Computed values

- P1 S2 Ti2 (R-3m), nanosheet, 1 layer: HSE06+D3(BJ) (remark: doubtful: it includes the strain energy of another functional's geometry) formation energy per atom -1.34 eV/atom
- Sn3GeO4 (P1): r2SCAN+rVV10 ρ_calc 5.662 g/cm^3, mean nearest-neighbour (NN) spacing 2.009 Å, lattice parameter a 4.975 Å, lattice constant b 5.259 Å, c-axis lattice parameter 5.526 Å, average bond length from Ge to its 3 closest atoms 1.910 Å
- Ca2 Mg1 Rh3(10-10) (P63/mmc), 4.7 Å film: MACE-MPA-0 (machine-learned potential) surface energy per unit area 1.02 J/m²
- Ca1 Mg2 S3 (P-3m1): PET-MAD-S 1.6 (machine-learned potential) mean atomic volume 19.4 Å³/atom